DFT results

According to LDA, monoclinic CI3F3Sn (space group C2/m, no. 12) (remark: doubtful) has a directionally averaged hole effective mass (harmonic mean) of 1.388 mₑ.
According to PBEsol, hexagonal lanthanum yttrium oxide (LaYO3) (space group P-6m2, no. 187) has a directionally averaged hole effective mass (harmonic mean) of 1.579 mₑ.
At the GLLB-SC level, tetragonal AlBN2 (space group P-4m2, no. 115) (ε_biax = -3% in the (110) plane) (remark: doubtful) shows a directionally averaged hole effective mass (harmonic mean) of 1.129 mₑ.
According to r2SCAN, triclinic zinc tin mercury sulfide (Zn3SnHg2S6) (space group P1, no. 1) (remark: doubtful) has a directionally averaged hole effective mass (harmonic mean) of 1.432 mₑ.
According to PBEsol, tetragonal lithium strontium gold oxide (LiSr2AuO4) (space group P4/mmm, no. 123) (ε_biax = +1% in the (001) plane) has a directionally averaged hole effective mass (harmonic mean) of 1.281 mₑ, an E_strained − E_unstrained of 2.305 meV atom⁻¹ and an average in-plane normal stress (+ tensile, − compressive) of 2.742 GPa.
At the LDA level, monoclinic SrCaSb4O8 (space group Cm, no. 8) shows a directionally averaged hole effective mass (harmonic mean) of 1.719 mₑ.
At the r2SCAN level, tetragonal tin titanium oxide (Sn2TiO4) (space group P42/mbc, no. 135) (+3% [110] uniaxial strain, lateral dimensions fixed) shows a directionally averaged hole effective mass (harmonic mean) of 0.934 mₑ, an E_strained − E_unstrained of 4.802 meV atom⁻¹ and a uniaxial tensile stress (negative in compression) of 3.607 GPa.
At the MS-PBEl level, orthorhombic Al5PAs3Sb (space group Imm2, no. 44) (remark: doubtful) shows a directionally averaged hole effective mass (harmonic mean) of 0.429 mₑ.
According to PBEsol, rhombohedral In5BAlN7 (space group R3m, no. 160) has a directionally averaged hole effective mass (harmonic mean) of 0.727 mₑ.
At the r2SCAN level, monoclinic Ba2BiTaO6 (-4.5% [010] uniaxial strain, lateral dimensions fixed) (remark: doubtful) shows a directionally averaged hole effective mass (harmonic mean) of 0.409 mₑ.
At the r2SCAN level, Ga2AlB2N5 (space group Imm2) (remark: doubtful) shows a directionally averaged hole effective mass (harmonic mean) of 0.794 mₑ.
At the PBEsol level, hexagonal CuCNSe (space group P63mc, no. 186) shows a directionally averaged hole effective mass (harmonic mean) of 0.515 mₑ, a shear modulus (VRH average) of 14.85 GPa, a VRH Young's modulus of 40.35 GPa, an elastic stiffness constant C11 of 52.65 GPa and an elastic stiffness constant C12 of 32.00 GPa.
At the r2SCAN level, 3R-AgAlO2 (-1.5% [11-20] uniaxial strain) (remark: doubtful) shows a directionally averaged hole effective mass (harmonic mean) of 1.099 mₑ.
At the PBEsol level, Rb2AgNbO4 (space group I-42m) shows a directionally averaged hole effective mass (harmonic mean) of 1.907 mₑ.
At the r2SCAN+D3(BJ) level, monoclinic C6H14O5 (space group C2, no. 5) (remark: doubtful) shows a directionally averaged hole effective mass (harmonic mean) of 2.404 mₑ.
According to PBEsol, orthorhombic CaInNO (space group Pca21, no. 29) (remark: doubtful) has a directionally averaged hole effective mass (harmonic mean) of 2.283 mₑ.